First-principles data

monolayer MoS2, with one top S in 16 missing, etch step CHF3(g) → CHF2 (on 1 S) + F (on 2 Mo) (CHF3 breaking its C-F bond), 1.40 nm² cell
functional: RPBE//r2SCAN+rVV10
remark: not checked against measurements
E(lowest product found) − E(separated reactants) for the same dissociation (product bonding may differ from the equation): 1.72 eV

unpassivated β-Ga$_2$O$_3$ (010) surface, etch step *GaF + HF(g) → *GaF-F + H (on 1 O), where F is shared with Ga (HF splitting its H-F bond; once the site has reacted with 1 HF), 1.37 nm² cell
functional: RPBE//r2SCAN+rVV10
remark: not checked against measurements; other bonds change too; the surface is metastable, as it has a lower form
E$_{product}$,min − E$_{reactants}$ for the same dissociation, product bonding not necessarily as written: -0.95 eV